{"compound": "CoAgAl", "space_group": "P3m1", "system": "+2.4% biaxial strain in the (0001) plane, other dimensions held", "method": "r2SCAN meta-GGA", "density of electronic states g(E) within roughly 0.2 eV on either side of the Fermi level [states/eV per atom]": 0.434, "avg. Fermi velocity vF [10⁵ m/s]": 4.802, "spin polarization near EF [%]": -15.05, "max. atomic spin moment ms [Bohr magnetons]": 1.700, "strain energy per atom [meV/atom]": 14.68, "mean in-plane stress (negative in compression) [GPa]": 6.246}
{"compound": "Pd2InBi", "space_group": "Pmn21", "system": "on the lattice of Pd2InSb", "method": "DFT-LDA", "density of electronic states g(E) within roughly 0.2 eV on either side of the Fermi level [states/eV per atom]": 0.308}
{"compound": "MnVP2", "space_group": "Pmn2_1, orthorhombic", "system": "-3% [100] uniaxial strain", "method": "r2SCAN meta-GGA", "density of electronic states g(E) within roughly 0.2 eV on either side of the Fermi level [states/eV per atom]": 0.722}
{"compound": "Na2ZrWS4", "space_group": "P-6m2", "system": "+1.5% biaxial strain in the (11-20) plane", "method": "SCAN", "density of electronic states g(E) within roughly 0.2 eV on either side of the Fermi level [states/eV per atom]": 0.570}
{"compound": "HfTiSe2Te2", "space_group": "P3m1, trigonal", "system": "-1.5% biaxial strain parallel to (0001), zero out-of-plane strain", "method": "r2SCAN+D3(BJ)", "density of electronic states g(E) within roughly 0.2 eV on either side of the Fermi level [states/eV per atom]": 0.247, "strain energy per atom [meV/atom]": 4.805, "mean in-plane stress (negative in compression) [GPa]": -1.735}
{"compound": "TaW", "space_group": "Cmmm", "system": "-2.25% uniaxial strain along [001]", "method": "DFT (PBE)", "density of electronic states g(E) within roughly 0.2 eV on either side of the Fermi level [states/eV per atom]": 0.724, "avg. Fermi velocity vF [10⁵ m/s]": 6.546, "strain energy per atom [meV/atom]": 5.893, "uniaxial tensile stress (negative in compression) [GPa]": -5.126}
{"compound": "NiAs-type PtSb", "space_group": "P6_3/mmc, hexagonal", "method": "r2SCAN meta-GGA", "density of electronic states g(E) within roughly 0.2 eV on either side of the Fermi level [states/eV per atom]": 0.444, "avg. Fermi velocity vF [10⁵ m/s]": 7.603}
{"compound": "HfVN2", "space_group": "P-6m2", "method": "SCAN", "density of electronic states g(E) within roughly 0.2 eV on either side of the Fermi level [states/eV per atom]": 0.415, "avg. Fermi velocity vF [10⁵ m/s]": 3.432}
{"compound": "Ag2CuSn", "space_group": "Pmm2", "method": "DFT (PBEsol)", "density of electronic states g(E) within roughly 0.2 eV on either side of the Fermi level [states/eV per atom]": 0.259}
{"compound": "YRu2P2", "space_group": "I4/mmm, tetragonal", "system": "+2% [001] uniaxial strain", "method": "DFT (PBE)", "density of electronic states g(E) within roughly 0.2 eV on either side of the Fermi level [states/eV per atom]": 0.382, "strain energy per atom [meV/atom]": 3.461, "uniaxial tensile stress (negative in compression) [GPa]": 3.413}
{"compound": "Ge2SiC", "space_group": "P3m1, trigonal", "system": "at a pressure of 16 GPa", "method": "LAK", "remark": "doubtful", "density of electronic states g(E) within roughly 0.2 eV on either side of the Fermi level [states/eV per atom]": 0.234}
{"compound": "NbS2", "space_group": "R-3m", "method": "optB88-vdW", "density of electronic states g(E) within roughly 0.2 eV on either side of the Fermi level [states/eV per atom]": 0.637, "avg. Fermi velocity vF [10⁵ m/s]": 4.105, "directionally averaged bare plasma frequency [eV]": 4.203, "free-carrier plasma energy in the ab plane [eV]": 5.058, "Drude plasma energy ħω_p along the c axis [eV]": 1.348, "bulk resistivity × MFP, directional mean [10⁻¹⁶ Ω m²]": 13.26}
{"compound": "SrBi", "space_group": "Cmcm, orthorhombic", "system": "at a pressure of 6 GPa", "method": "WC", "density of electronic states g(E) within roughly 0.2 eV on either side of the Fermi level [states/eV per atom]": 0.600, "avg. Fermi velocity vF [10⁵ m/s]": 4.828}
{"compound": "Ti2TaW3", "space_group": "P3m1, trigonal", "system": "+1.6% equibiaxial strain in (0001)", "method": "rVV10", "density of electronic states g(E) within roughly 0.2 eV on either side of the Fermi level [states/eV per atom]": 1.156, "strain energy per atom [meV/atom]": 8.740, "mean in-plane stress (negative in compression) [GPa]": 5.155}
{"compound": "Mg4CuO5", "space_group": "I4/mmm", "method": "DFT (PBE)", "density of electronic states g(E) within roughly 0.2 eV on either side of the Fermi level [states/eV per atom]": 0.314}
{"compound": "rhombohedral bismuth", "space_group": "R-3m, rhombohedral", "system": "+3% [1-100] uniaxial strain", "method": "r2SCAN meta-GGA", "remark": "doubtful: the cells may differ in a second way, such as a distortion that only some of them made, so their differences needn't come from the stated change", "density of electronic states g(E) within roughly 0.2 eV on either side of the Fermi level [states/eV per atom]": 0.047}
{"compound": "HfZrN2", "space_group": "P4/mmm", "method": "DFT-LDA", "density of electronic states g(E) within roughly 0.2 eV on either side of the Fermi level [states/eV per atom]": 0.300, "avg. Fermi velocity vF [10⁵ m/s]": 10.34, "modulus of rigidity (Hill average) [GPa]": 173.4, "modulus of elasticity (Hill average) [GPa]": 435.2, "elastic constant C11 [GPa]": 518.6, "elastic constant C12 [GPa]": 258.8}
{"compound": "RuPtInSb", "space_group": "Cm", "system": "+2.4% biaxial strain in the (001) plane, other dimensions held", "method": "DFT (PBE)", "density of electronic states g(E) within roughly 0.2 eV on either side of the Fermi level [states/eV per atom]": 0.514, "strain energy per atom [meV/atom]": 18.82, "mean in-plane stress (negative in compression) [GPa]": 5.945}
{"compound": "SnSi7", "space_group": "P3m1, trigonal", "system": "+2% biaxial strain parallel to (0001), zero out-of-plane strain", "method": "rev-vdW-DF2", "density of electronic states g(E) within roughly 0.2 eV on either side of the Fermi level [states/eV per atom]": 0.069}
{"compound": "InSnTe2", "space_group": "P4/mmm, tetragonal", "system": "+1% equibiaxial strain in (001)", "method": "DFT (PBEsol)", "density of electronic states g(E) within roughly 0.2 eV on either side of the Fermi level [states/eV per atom]": 0.420, "avg. Fermi velocity vF [10⁵ m/s]": 6.079, "strain energy per atom [meV/atom]": 1.595, "mean in-plane stress (negative in compression) [GPa]": 1.057}
{"compound": "WCu", "space_group": "Cmmm, orthorhombic", "system": "fixed WAg cell", "method": "LAK", "density of electronic states g(E) within roughly 0.2 eV on either side of the Fermi level [states/eV per atom]": 0.675, "avg. Fermi velocity vF [10⁵ m/s]": 5.539}
{"compound": "Ti4AlInN2", "space_group": "P-6m2, hexagonal", "method": "DFT-LDA", "density of electronic states g(E) within roughly 0.2 eV on either side of the Fermi level [states/eV per atom]": 0.491}
{"compound": "SbTaP2Cl2", "space_group": "P-6m2, hexagonal", "system": "fixed SbTaAs2Cl2 cell", "method": "vdW-DF-cx", "density of electronic states g(E) within roughly 0.2 eV on either side of the Fermi level [states/eV per atom]": 0.504}
{"compound": "Zr5CN4", "space_group": "I4/m", "method": "SCAN", "density of electronic states g(E) within roughly 0.2 eV on either side of the Fermi level [states/eV per atom]": 0.288}
{"compound": "indium bismuthide (InBi)", "space_group": "P4/nmm, tetragonal", "method": "DFT-LDA", "density of electronic states g(E) within roughly 0.2 eV on either side of the Fermi level [states/eV per atom]": 0.259, "avg. Fermi velocity vF [10⁵ m/s]": 6.769}
{"compound": "LiPd2Sn", "space_group": "Fm-3m, cubic", "method": "RPBE", "density of electronic states g(E) within roughly 0.2 eV on either side of the Fermi level [states/eV per atom]": 0.420, "avg. Fermi velocity vF [10⁵ m/s]": 8.351}
{"compound": "Fe3Co2Pt", "space_group": "Cmmm, orthorhombic", "method": "revPBE", "density of electronic states g(E) within roughly 0.2 eV on either side of the Fermi level [states/eV per atom]": 0.931, "spin polarization near EF [%]": -70.91, "max. atomic spin moment ms [Bohr magnetons]": 2.893}
{"compound": "MoPt5", "space_group": "Cm, monoclinic", "method": "DFT (PBEsol)", "density of electronic states g(E) within roughly 0.2 eV on either side of the Fermi level [states/eV per atom]": 1.022}
{"compound": "CoNiGeSi", "space_group": "Pmm2, orthorhombic", "system": "+1.6% [001] uniaxial strain", "method": "DFT (PBEsol)", "density of electronic states g(E) within roughly 0.2 eV on either side of the Fermi level [states/eV per atom]": 0.520, "avg. Fermi velocity vF [10⁵ m/s]": 3.147, "strain energy per atom [meV/atom]": 2.705, "uniaxial tensile stress (negative in compression) [GPa]": 4.407}
{"compound": "BGaAlSb3", "space_group": "P3m1, trigonal", "method": "PBE+D3(BJ)", "density of electronic states g(E) within roughly 0.2 eV on either side of the Fermi level [states/eV per atom]": 0.039}
{"compound": "PdNi", "space_group": "P-3m1, trigonal", "method": "DFT (PBE)", "density of electronic states g(E) within roughly 0.2 eV on either side of the Fermi level [states/eV per atom]": 1.928, "avg. Fermi velocity vF [10⁵ m/s]": 2.067, "spin polarization near EF [%]": -74.54, "max. atomic spin moment ms [Bohr magnetons]": 0.821}
{"compound": "Sn2CGe", "space_group": "P-4m2, tetragonal", "method": "LAK", "density of electronic states g(E) within roughly 0.2 eV on either side of the Fermi level [states/eV per atom]": 0.036}